DFT results

Formula, Symmetry, Method, Computed smallest direct gap [eV], Hole mass (harmonic mean over directions) [m_e]
KZn2I5, "C2, No. 5", HISS+SOC, 4.089, 0.817